Calculated properties

crystal	system	method	remark	result
a-InGaZnO₄ cooled at a rate of 3 × 10¹² K/s	O atom (bonded to 2 Ga and 1 Zn; 2.76 Å from the defect) at an O vacancy holding one H (charge +1; as H on metal; the missing O was bonded to 2 In and 1 Ga; nearest metals Ga at 1.8 Å, In at 2.0 Å, In at 2.4 Å, Zn at 3.2 Å and Zn at 3.3 Å)	r2SCAN meta-GGA	such values missed their lab check; a learned potential made the glass	electric quadrupole coupling constant C_Q of the O-17 nucleus 5.11 MHz; asymmetry parameter of the nuclear quadrupole interaction 0.14
amorphous In₂O₃	O atom (of a hydroxyl; neighbours In at 2.10 Å (which has 4 O), In at 2.13 Å (5 O); H at 0.983 Å; 0.98 Å from the defect) at interstitial H (charge +1; as a hydroxyl; nearest metals In at 2.7 Å, In at 2.8 Å, In at 3.1 Å, In at 3.2 Å and In at 3.2 Å)	HSE06 on r2SCAN geometries	such values missed their lab check; a learned potential made the glass; includes a lasting rearrangement of the glass; the sign means little, as η is near 1	electric quadrupole coupling constant C_Q of the O-17 nucleus 6.74 MHz; asymmetry parameter of the nuclear quadrupole interaction 0.86
In-Ga-Zn oxide (amorphous, 1:3:6 metal atomic ratio)	O atom (bonded to 1 Ga and 3 Zn; 3.95 Å from the defect) at an O vacancy (charge +2; the missing O was bonded to 1 In, 1 Ga and 1 Zn; nearest metals Ga at 2.3 Å, Zn at 2.4 Å, In at 2.5 Å, Ga at 2.7 Å and Zn at 3.2 Å)	LAK on r2SCAN geometries	such values missed their lab check; a learned potential made the glass	electric quadrupole coupling constant C_Q of the O-17 nucleus -0.97 MHz
amorphous In-Ga oxide (In:Ga = 3:1)	O atom (bonded to 4 Ga at 1.91 to 2.05 Å), defect-free, quenched sample 1	r2SCAN with semicore states	such values missed their lab check; a learned potential made the glass	electric quadrupole coupling constant C_Q of the O-17 nucleus 2.65 MHz
a-InGaO (In:Ga = 1:5)	O atom (bonded to 3 Ga at 1.81 to 2.31 Å), undefected host, quenched structure no. 2	r2SCAN meta-GGA	such values missed their lab check; a learned potential made the glass; the sign means little, as η is near 1	electric quadrupole coupling constant C_Q of the O-17 nucleus -4.98 MHz; asymmetry parameter of the nuclear quadrupole interaction 0.90
In-Ga-Zn oxide (amorphous, 2:3:1 metal atomic ratio)	O atom (bonded to 2 Ga and 2 Zn; 3.97 Å from the defect) at interstitial H (charge +1; as a hydroxyl; nearest metals Ga at 2.4 Å, In at 2.4 Å, Zn at 2.5 Å, Ga at 2.6 Å and Ga at 2.9 Å)	HSE06 on r2SCAN geometries	such values missed their lab check; a learned potential made the glass	electric quadrupole coupling constant C_Q of the O-17 nucleus 3.80 MHz
In-Ga-Zn oxide (amorphous, 1:1:2 metal atomic ratio)	O atom (bonded to 1 In, 1 Ga and 2 Zn at 1.86 to 2.24 Å), undefected host, quenched structure no. 5	r2SCAN with semicore states	such values missed their lab check; a learned potential made the glass	electric quadrupole coupling constant C_Q of the O-17 nucleus 3.46 MHz
amorphous In-Ga oxide (In:Ga = 2:1)	O atom (bonded to 2 In and 2 Ga at 1.82 to 2.22 Å), defect-free, quenched sample 2	r2SCAN meta-GGA	such values missed their lab check; a learned potential made the glass	electric quadrupole coupling constant C_Q of the O-17 nucleus -2.54 MHz; asymmetry parameter of the nuclear quadrupole interaction 0.19